Simulation summary

Formula  Space group  Functional  Result  measured
antifluorite rubidium sulphide  #225  r2SCAN+rVV10  density 2.95 g/cm³; formation energy with respect to competing phases -423 meV/atom; E_coh per atom 2.81 eV per atom  density 2.913 g/cm³, cohesive energy 2.75 eV per atom (heats of formation)
Ru₂ZnO₆  #150  r2SCAN  density 6.58 g/cm³; formation energy with respect to competing phases 45 meV/atom; E_coh per atom 4.61 eV per atom; D(E_F) 0.10 per eV per atom  -
Er3Cu4Ge4  Immm  r2SCAN  density 9.28 g/cm³; formation energy with respect to competing phases -33 meV/atom; D(E_F) 0.19 per eV per atom  -
CdAl2Br8  Pc  r2SCAN+rVV10  density 3.92 g/cm³; formation energy with respect to competing phases -3 meV/atom; E_coh per atom 3.07 eV per atom  -
barium orthotitanate (Ba₂TiO₄)  #139  r2SCAN+rVV10  density 6.06 g/cm³; formation energy with respect to competing phases -10 meV/atom; E_coh per atom 6.30 eV per atom  Ba2TiO4 (P21/c): density 5.3 g/cm³ (pycnometric)
Hf₅C₄O  #87  r2SCAN  density 12.86 g/cm³; formation energy with respect to competing phases 7 meV/atom; E_coh per atom 8.03 eV per atom; D(E_F) 0.19 per eV per atom  -
Al₄₈Ge₁₁SiO₉₆  #12  r2SCAN  density 3.95 g/cm³; formation energy with respect to competing phases 20 meV/atom; E_coh per atom 6.13 eV per atom  -
aluminum iodate (Al(IO₃)₃)  #173  r2SCAN  density 4.95 g/cm³; formation energy with respect to competing phases -48 meV/atom; E_coh per atom 3.40 eV per atom  -
AlNi₈Gd₇O₁₆  #2  r2SCAN  density 6.39 g/cm³; formation energy with respect to competing phases 296 meV/atom; E_coh per atom 5.87 eV per atom  -
Al₃CoTa₂  #166  r2SCAN  density 9.49 g/cm³; formation energy with respect to competing phases -33 meV/atom; E_coh per atom 5.67 eV per atom; D(E_F) 0.34 per eV per atom  -
zircon-type ScAsO4  I41/amd  r2SCAN  density 4.41 g/cm³; formation energy with respect to competing phases -117 meV/atom; E_coh per atom 5.51 eV per atom  -
Ag₆Pd  #166  r2SCAN  density 10.50 g/cm³; formation energy with respect to competing phases 35 meV/atom; E_coh per atom 3.05 eV per atom; D(E_F) 0.24 per eV per atom  -
Ti13O22  Cmce  r2SCAN  density 4.01 g/cm³; formation energy with respect to competing phases 28 meV/atom; E_coh per atom 6.74 eV per atom; D(E_F) 0.21 per eV per atom  -
InPd₅Se₂  #139  r2SCAN  density 8.81 g/cm³; formation energy with respect to competing phases 17 meV/atom; E_coh per atom 3.92 eV per atom; D(E_F) 0.45 per eV per atom  -
Ba4Bi2O  I4mm  r2SCAN+rVV10  density 6.29 g/cm³; formation energy with respect to competing phases -60 meV/atom; E_coh per atom 4.14 eV per atom  -
stannite HgCu₂GeTe₄  #121  r2SCAN+rVV10  density 6.70 g/cm³; formation energy with respect to competing phases 1 meV/atom; E_coh per atom 2.99 eV per atom; D(E_F) 0.03 per eV per atom  density 6.743 g/cm³ (tetragonal, calculated from X-ray cell)
WVTa  #74  r2SCAN  density 14.31 g/cm³; formation energy with respect to competing phases 12 meV/atom; E_coh per atom 7.01 eV per atom; D(E_F) 0.44 per eV per atom  -
Ni₂CeSi₃  #139  PBEsol  density 6.26 g/cm³; formation energy with respect to competing phases 64 meV/atom; D(E_F) 0.50 per eV per atom  -
PtFe₈Nb₃  #160  r2SCAN  density 9.55 g/cm³; formation energy with respect to competing phases 51 meV/atom; E_coh per atom 5.29 eV per atom; D(E_F) 0.93 per eV per atom  -
Al₃Ni₂La  #63  r2SCAN  density 5.54 g/cm³; formation energy with respect to competing phases -22 meV/atom; E_coh per atom 4.66 eV per atom; D(E_F) 0.42 per eV per atom  -
Ti8CN2  C2/m  r2SCAN  density 4.68 g/cm³; formation energy with respect to competing phases 86 meV/atom; E_coh per atom 5.89 eV per atom; D(E_F) 0.40 per eV per atom  -
Mn2NbS6  C2/m  r2SCAN+rVV10  density 3.86 g/cm³; formation energy with respect to competing phases 58 meV/atom; E_coh per atom 4.47 eV per atom; D(E_F) 0.30 per eV per atom  -
ZnNa₂Se₂  #72  r2SCAN  density 3.79 g/cm³; formation energy with respect to competing phases 6 meV/atom; E_coh per atom 2.85 eV per atom  -
CdAg₂SiTe₄  #82  r2SCAN+rVV10  density 5.80 g/cm³; formation energy with respect to competing phases 6 meV/atom; E_coh per atom 3.00 eV per atom  -